Simulation summary

amorphous Al2O3 with 7.2 F per nm², surface Al atom (bonded to F and 4 O, and to F of the adsorbate; 3.5 Å below the adsorbate-free surface's top heavy atom) beside reacted NF3 (split into NO (with O from the slab, with no bond to the surface) and 3 × F (on Al)), coverage 0.90 per nm² by r2SCAN ΔSCF on r2SCAN+rVV10 geometries (remark: its lab check passed, but had no case like this; one small patch, and a learned potential made the glass; the surface is metastable, as it has a lower form; its calibration, in a metal, may not carry over; other products may be lower) → Al 2p3/2 BE (vs. E_vac of the adsorbate-free surface, one-point calibration to experiment) 81.69 eV